Simulation summary

[r2SCAN meta-GGA] hexagonal Zr3Ga2N2 in #187: volume per atom = 15.7 Å³/atom
[r2SCAN meta-GGA] orthorhombic BaZn3Al2 in #62, neutral V_Zn center, Zn-rich regime: defect formation energy = 0.55 eV
[r2SCAN meta-GGA] trigonal Sc6Ta3C8Br in #164: rigidity modulus = 126 GPa, Young's modulus of elasticity = 307 GPa
[DFT (PBEsol)] monoclinic WSi2 (tungsten disilicide) in #12: compression modulus = 233 GPa; vs lab value: WSi2 (I4/mmm): bulk modulus 222 GPa
[the study of doping limits (r2SCAN, against HSE06's band edges)] hexagonal KCuTe in #194: p-type pinning energy relative to the VBM = -1.24 eV, E_CBM − E_pin for n-type doping = 1.16 eV
[r2SCAN meta-GGA] tetragonal Ca12H4Si3O16 in #81: ΔHf = -2.79 eV per atom
[r2SCAN meta-GGA] cubic Ni4Cu4GaAl7 in #215, neutral V_Cu center, Cu-rich regime: defect formation energy = 0.13 eV
[r2SCAN meta-GGA] orthorhombic TaRh6Zn5 in #65: calculated density = 11.37 g cm⁻³, decomposition energy (negative if stable) = -10 meV per atom, cohesive energy = 4.58 eV per atom, DOS at EF = 0.36 per eV per atom
[HSE06 hybrid DFT] tetragonal Gd3Al4Si2O4N7 in #100: calculated Eg (direct) = 4.10 eV
[r2SCAN+rVV10] rhombohedral Au5In in #155: net spin moment = 0.00 μB/atom
[DD-RSH-CAM with spin-orbit coupling] orthorhombic RbAg2TaSe4 in #23: calculated electronic band gap = 1.59 eV
[r2SCAN+U] ZnAl2SiO6 in R3: ΔHf = -2.90 eV per atom